Calculated properties

According to r2SCAN, La4Co3C5 [C2/m] has a plasma frequency of 1.40 eV, a Fermi velocity v_F (rms) of 1.63 ×10⁵ m/s, an electrical resistivity times electron MFP of 43.7 ×10⁻¹⁶ Ω m², a minimum plasma frequency of 1.12 eV, a maximum plasma frequency of 1.69 eV and an electrical resistivity times electron mean free path (ρ·λ) for transport along the best axis of 31.4 ×10⁻¹⁶ Ω m². According to r2SCAN, V2Zn [Fmmm] has a plasma frequency of 4.92 eV, a Fermi velocity v_F (rms) of 4.28 ×10⁵ m/s, an electrical resistivity times electron MFP of 9.57 ×10⁻¹⁶ Ω m², a minimum plasma frequency of 3.56 eV, a maximum plasma frequency of 5.75 eV and an electrical resistivity times electron mean free path (ρ·λ) for transport along the best axis of 7.05 ×10⁻¹⁶ Ω m². At the r2SCAN level, tetragonal Rh5CuIn4 [P4/mmm] shows a plasma frequency of 3.75 eV, a Fermi velocity v_F (rms) of 4.55 ×10⁵ m/s, an electrical resistivity times electron MFP of 18.7 ×10⁻¹⁶ Ω m², a minimum plasma frequency of 2.81 eV, a maximum plasma frequency of 4.14 eV and an electrical resistivity times electron mean free path (ρ·λ) for transport along the best axis of 15.3 ×10⁻¹⁶ Ω m². At the r2SCAN level, tetragonal Y3Pd12Sb [P4/mmm] shows a plasma frequency of 3.07 eV, a Fermi velocity v_F (rms) of 4.77 ×10⁵ m/s, an electrical resistivity times electron MFP of 27.7 ×10⁻¹⁶ Ω m², a minimum plasma frequency of 2.58 eV, a maximum plasma frequency of 3.30 eV and an electrical resistivity times electron mean free path (ρ·λ) for transport along the best axis of 25.0 ×10⁻¹⁶ Ω m². According to r2SCAN, orthorhombic YSn4 [Imma] has a plasma frequency of 4.79 eV, a Fermi velocity v_F (rms) of 7.29 ×10⁵ m/s, an electrical resistivity times electron MFP of 17.2 ×10⁻¹⁶ Ω m², a minimum plasma frequency of 4.69 eV, a maximum plasma frequency of 4.96 eV and an electrical resistivity times electron mean free path (ρ·λ) for transport along the best axis of 16.2 ×10⁻¹⁶ Ω m². According to r2SCAN, V3Sn [Pm-3n] has a plasma frequency of 0.48 eV, a Fermi velocity v_F (rms) of 1.08 ×10⁵ m/s and an electrical resistivity times electron MFP of 253 ×10⁻¹⁶ Ω m². At the r2SCAN+rVV10 level, hexagonal LiYbBi [P6_3mc] shows a plasma frequency of 0.87 eV, a Fermi velocity v_F (rms) of 2.05 ×10⁵ m/s, an electrical resistivity times electron MFP of 154 ×10⁻¹⁶ Ω m², a minimum plasma frequency of 0.73 eV, a maximum plasma frequency of 0.93 eV and an electrical resistivity times electron mean free path (ρ·λ) for transport along the best axis of 140 ×10⁻¹⁶ Ω m². According to r2SCAN+rVV10, monoclinic CuSeF [C2/m] has a plasma frequency of 2.83 eV, a Fermi velocity v_F (rms) of 3.73 ×10⁵ m/s, an electrical resistivity times electron MFP of 25.2 ×10⁻¹⁶ Ω m², a minimum plasma frequency of 0.45 eV, a maximum plasma frequency of 4.85 eV and an electrical resistivity times electron mean free path (ρ·λ) for transport along the best axis of 8.77 ×10⁻¹⁶ Ω m².